Computed values

- Nb₉C₈ (P6₃/mcm): DFT-r2SCAN density ρ 7.65 g/cm^3, cohesive energy per atom 7.64 eV/atom, DOS(E_F) 0.357 per eV per atom